Calculated properties

Within r²SCAN+rVV10, the reaction N-H* + Hf(MeCp)2Me(OMe) → N-Hf(MeCp)2Me* + MeOH (Hf(MeCp)2Me(OMe) = methoxo(methyl)bis(methylcyclopentadienyl)hafnium) at a full inhibitor layer of acetylacetone (enol) (bound by Hacac + NH2* → C5H7O2* + NH3; 3.4 per nm²), less one molecule per cell, on amorphous Si₃N₄ with 4.3×10¹⁴ cm⁻² NH₂ and 4.3×10¹⁴ cm⁻² NH (1.16 nm² cell) (remark: not checked against measurements; a spectator ligand has slipped on or left its metal; its edge-sharing tetrahedra may be unusually reactive; one patch of a glass that a learned potential made; the slab has a lower form) is found to have a reaction energy (from the separated reactants to the adsorbed products) of 2.32 eV.
the reaction O2* → 2 O* on Rh(111) precovered with 9.9 O per nm² (1.01 nm² cell) was studied in RPBE//rev-vdW-DF2 (remark: not checked against measurements; the layer rearranges into a higher form than its reference, and a lower one may exist; the search may have missed a lower arrangement of the layer), where its reaction energy (each species adsorbed separately) equals -0.87 eV.
Within r²SCAN+rVV10//rev-vdW-DF2, the reaction RuCl2(CO)3* → RuCl(CO)3* + Cl* on Ru/Si-terminated CsCl-type RuSi(110) (remark: this method puts whole depositions too far uphill) is found to have a reaction energy (each species adsorbed separately) of -0.17 eV.
The reaction Si-O + H2O → Si-OH + H-O of one molecule with one Si-O bond in vitreous Na₂Si₂O₅ (at one 1.58 Å bond picked as typical, with the attacked Si bonded to 4 O, and the leaving O to 1 Si and 3 Na at angles of 92°, 108° and 132° to the bond) was studied in rev-vdW-DF2 on r²SCAN+rVV10 geometries (remark: the same calculation in r2SCAN+rVV10 missed its lab check on reaction energies; a learned potential made the glass; other bonds change too; the search is unsure in glasses with a metal; the attacked bond doesn't fully break), where its reaction energy (from the free gas and the empty glass, negative if favourable) equals 0.14 eV.
Within HSE06-D3(BJ)//r²SCAN+rVV10, the etch step (*Si)GeCl3 → *SiCl + GeCl2(g) (GeCl2 leaving; once the site has reacted with 2 Cl2) on Si₀.₅Ge₀.₅(100)-(2×1), with one Cl on each dimer atom (at a site where one Ge atom starts bonded to Cl at 2.17, Cl at 2.17, Cl at 2.17, Si at 2.52 Å, 1.22 nm² cell) (remark: r2SCAN+rVV10 missed its lab check on desorption; includes the strain of a crowded layer; one random arrangement of the alloy) is found to have a reaction energy (to the separated products) of -0.05 eV and a desorption energy of the gaseous product of 0.50 eV.
SiH₂CH₂CHCH₂(ads) → SiHCH₂CHCH₂(ads) + H(ads) on CoSi(100) with mixed Co/Si termination was studied in optB88-vdW//rev-vdW-DF2 (remark: not checked against measurements), where its reaction energy (each species adsorbed separately) equals 0.28 eV.
SiH₄(a) → SiH₃(a) + H(a) on the Si-terminated (110) face of Mo₃Si was studied in rev-vdW-DF2 (remark: not checked against measurements), where its reaction energy (each species adsorbed separately) equals 0.13 eV.
CH₃C(CH₂)CH₂* dissociation to CH₃C(CH)CH₂* + H* at the (321) surface of molybdenum was studied in optB88-vdW//rev-vdW-DF2 (remark: not checked against measurements), where its reaction energy (each species adsorbed separately) equals -0.25 eV.